DFT results

formula	symmetry	system	method	remark	result	experiment
NiCuAl	Cmcm	+2.4% (010) biaxial strain	PBEsol	-	lowest zone-center optical phonon frequency (negative if imaginary) 89.77 cm^-1	-
LiSr₂AgO₄	P4/mmm	-	SG4	-	lowest zone-center optical phonon frequency (negative if imaginary) 98.93 cm^-1	-
Tl2ZnF4	I4/mmm	-	PBEsol	-	lowest zone-center optical phonon frequency (negative if imaginary) 34.17 cm^-1; direction-averaged optical dielectric constant 3.660; n_∞ (orientational average) 1.913; birefringence n_∥ − n_⊥ relative to the optic axis -0.005	-
InAlO3	R3c	-	PBEsol	-	lowest zone-center optical phonon frequency (negative if imaginary) 144.2 cm^-1; direction-averaged optical dielectric constant 4.260; mean κ_lat (T = 300 K) 11.77 W/m-K; lattice thermal conductivity perpendicular to the c axis at 300 K 11.59 W/m-K; c-axis lattice thermal conductivity at 300 K 12.13 W/m-K; direction-averaged lattice contribution to the thermal conductivity at 300 K with every element isotopically pure 11.78 W/m-K	-
PdS₂Cl₆	P1̄	-	r2SCAN+D3(BJ)	-	lowest zone-center optical phonon frequency (negative if imaginary) 55.23 cm^-1	-
Al₂SeSCl₂	P1̄	-	PET-OMAD-S+D3(BJ) (machine-learned potential)	doubtful: it relaxed to a cell whose proportions differ from the given one's by over 8%	lowest zone-center optical phonon frequency (negative if imaginary) 49.45 cm^-1	-
W₂AlNi	Pmm2	-	PBEsol	-	lowest zone-center optical phonon frequency (negative if imaginary) -68.26 cm^-1	-
Rb₃TeF	Pm3̄m	+2% (001) biaxial strain	PET-OMAD-S (machine-learned potential)	-	lowest zone-center optical phonon frequency (negative if imaginary) 44.30 cm^-1	-
YScO₄	Cm	+1% (010) biaxial strain	PBEsol	-	lowest zone-center optical phonon frequency (negative if imaginary) 161.6 cm^-1; direction-averaged optical dielectric constant 4.581; n_∞ (orientational average) 2.140	-
MnRuRhGe	F4̄3m	-	vdW-DF2	-	lowest zone-center optical phonon frequency (negative if imaginary) 155.9 cm^-1	-
Pd₂CuSn₂	P3̄m1	-	PET-OMat-S (machine-learned potential)	-	lowest zone-center optical phonon frequency (negative if imaginary) 63.25 cm^-1	-
Sr₃Al	P4/mmm	-	PBEsol	-	lowest zone-center optical phonon frequency (negative if imaginary) 56.01 cm^-1; ab-plane electron-phonon resistivity at 300 K 46.31 uOhm cm; 300 K lattice-scattering resistivity along c 45.84 uOhm cm; electron-phonon coupling constant λ 0.375; electronic mean free path at T = 300 K 5.585 nm	-
Ni₃Sn₄	C2/m	-	PET-OMat-S (machine-learned potential)	-	lowest zone-center optical phonon frequency (negative if imaginary) 92.68 cm^-1	-
CsHSe	Ama2	-	PBEsol	-	lowest zone-center optical phonon frequency (negative if imaginary) 32.93 cm^-1; direction-averaged optical dielectric constant 3.331; n_∞ (orientational average) 1.825	-
LaLi₅F₈	I4̄m2	-	HSE06	-	lowest zone-center optical phonon frequency (negative if imaginary) -41.80 cm^-1	-
CaMnTe2O8	C2/m	-	HSE06	doubtful: two programs disagree under PBEsol	lowest zone-center optical phonon frequency (negative if imaginary) 90.27 cm^-1	-
CsRbNa₂Se₂	P4mm	-	PBEsol	-	lowest zone-center optical phonon frequency (negative if imaginary) 54.16 cm^-1; direction-averaged optical dielectric constant 4.126; n_∞ (orientational average) 2.031; birefringence n_∥ − n_⊥ relative to the optic axis -0.006	-
In₂Ga₃NAs₄	R3m	-	PBEsol	-	lowest zone-center optical phonon frequency (negative if imaginary) 34.56 cm^-1	-
FeSc₃N	Pm3̄m	-	PBEsol	-	lowest zone-center optical phonon frequency (negative if imaginary) 94.56 cm^-1	-
Hf₃Nb₅Ru₄	I4/mmm	-1% [001] uniaxial strain	r2SCAN	-	lowest zone-center optical phonon frequency (negative if imaginary) 77.77 cm^-1	-
CsYSe₂	P3̄m1	-	PET-OMat-S (machine-learned potential)	-	lowest zone-center optical phonon frequency (negative if imaginary) 42.79 cm^-1; mean κ_lat (T = 300 K) 2.089 W/m-K; lattice thermal conductivity perpendicular to the c axis at 300 K 2.534 W/m-K; c-axis lattice thermal conductivity at 300 K 1.198 W/m-K; direction-averaged lattice contribution to the thermal conductivity at 300 K with every element isotopically pure 2.099 W/m-K	-
SrMgAg₅	I4̄m2	-0.75% [001] uniaxial strain	r2SCAN	-	lowest zone-center optical phonon frequency (negative if imaginary) 65.71 cm^-1	-
Ga₇P₄As₃	R3m	lattice parameters set to Al₇P₄As₃ values	r2SCAN	-	lowest zone-center optical phonon frequency (negative if imaginary) 41.19 cm^-1; direction-averaged optical dielectric constant 10.29; n_∞ (orientational average) 3.208	-
Ge₃Si₃C₂	Pmm2	P = 4.5 GPa	SevenNet-0 (machine-learned potential)	doubtful: it relaxed to a cell whose proportions differ from the given one's by over 8%	lowest zone-center optical phonon frequency (negative if imaginary) 82.79 cm^-1	-
Y₆Ge₃Se₂S	C2/m	+0.75% (001) biaxial strain	r2SCAN	-	lowest zone-center optical phonon frequency (negative if imaginary) 105.6 cm^-1	-
TiPt₂In	Fm3̄m	lattice parameters set to TiNi₂In values	GAM	-	lowest zone-center optical phonon frequency (negative if imaginary) 117.4 cm^-1	-
InGaAlAs3	Cc	-	PBEsol	-	lowest zone-center optical phonon frequency (negative if imaginary) 49.98 cm^-1	-
Ge₂SeTe	Pmm2	-	PBEsol	-	lowest zone-center optical phonon frequency (negative if imaginary) -77.53 cm^-1	-
scheelite-type CaMoO₄	-	+2% [001] uniaxial strain	r2SCAN	-	lowest zone-center optical phonon frequency (negative if imaginary) 107.9 cm^-1; direction-averaged optical dielectric constant 3.709; n_∞ (orientational average) 1.926; birefringence n_∥ − n_⊥ relative to the optic axis 0.004	unstrained CaMoO4 (powellite, I41/a): size of the birefringence = 0.011 (at 589 nm); unstrained CaMoO4 (powellite, tetragonal, I41/a): refractive index = 1.974 (at 589 nm)
Ba₄CaTe₅	I4/mmm	+1.6% (110) biaxial strain	PBE0	-	lowest zone-center optical phonon frequency (negative if imaginary) 22.30 cm^-1	-
Hf₂TiS₅Se	Cm	uniaxially strained by +4.5% along [100], zero transverse strain	rVV10	-	lowest zone-center optical phonon frequency (negative if imaginary) -101.2 cm^-1	-
AlGaO₂Cl₂	Pmm2	-	optB88-vdW	-	lowest zone-center optical phonon frequency (negative if imaginary) 109.7 cm^-1	-